PBEsol on r2SCAN geometries predicts that Ga_Nb in a-Ni60Nb40 (mean value over the sites sampled) (remark: not checked against measurements; a learned potential made the glass; only 1 site gave a value; sites were chosen for an easy hop of the host's atom) has a dopant–vacancy pair binding energy, adjacent Nb vacancy, positive if attractive of -0.15 eV and a barrier to jump into a neighbouring Nb vacancy of 0.30 eV.